Simulation summary

crystal; space group; theory; result; experiment
Cd2PoTe; I-42d; r²SCAN+rVV10; "theoretical density 6.46 g/cc; energy relative to competing phases 2 meV/atom; atomization energy per atom 2.31 eV atom⁻¹"; -
Lu2CTe; R-3m; PBEsol; "theoretical density 10.24 g/cc; density of states at the Fermi energy 0.18 per eV per atom"; -
rhombohedral LaNaSe2; R-3m, no. 166; r2SCAN; "theoretical density 4.64 g/cc; atomization energy per atom 4.54 eV atom⁻¹"; -
orthorhombic BiCl2F; Pnma, no. 62; r²SCAN+D4; "theoretical density 5.53 g/cc; energy relative to competing phases 15 meV/atom"; -
cubic Laves phase Ni2Ca; -; PBEsol; "theoretical density 5.93 g/cc; density of states at the Fermi energy 1.02 per eV per atom"; -
tetragonal FeTa4P; P4/mcc, no. 124; r2SCAN; "theoretical density 14.37 g/cc; energy relative to competing phases 99 meV/atom; atomization energy per atom 7.02 eV atom⁻¹; density of states at the Fermi energy 0.47 per eV per atom"; density = 14.45 g/cm³ (Nb4CoSi type, X-ray density, X-ray diffraction)
tetragonal GaAgS2; -; r2SCAN; "theoretical density 4.66 g/cc; energy relative to competing phases -79 meV/atom; atomization energy per atom 3.54 eV atom⁻¹"; density = 4.72 g/cm³ (chalcopyrite, X-ray)
tetragonal MoZnO4; I-4, no. 82; r²SCAN+U; theoretical density 2.49 g/cc; MoZnO4 (P-1): density = 4.34 g/cm³
monoclinic BeNi2Si; P21, no. 4; r2SCAN; "theoretical density 6.42 g/cc; energy relative to competing phases -22 meV/atom; atomization energy per atom 4.96 eV atom⁻¹; density of states at the Fermi energy 0.25 per eV per atom"; -
trigonal Cu3CsSe2; P-3m1, no. 164; r2SCAN; "theoretical density 4.49 g/cc; energy relative to competing phases 28 meV/atom; atomization energy per atom 3.42 eV atom⁻¹"; -
pyrite-type PtBi2; Pa-3; r²SCAN+rVV10; "theoretical density 13.34 g/cc; energy relative to competing phases 7 meV/atom; atomization energy per atom 4.01 eV atom⁻¹; density of states at the Fermi energy 0.268 per eV per atom"; density = 13.526 g/cm³ (pyrite, 298 K)
orthorhombic AlBaH3; Cmcm, no. 63; r2SCAN; "theoretical density 3.25 g/cc; energy relative to competing phases 74 meV/atom; atomization energy per atom 2.95 eV atom⁻¹"; -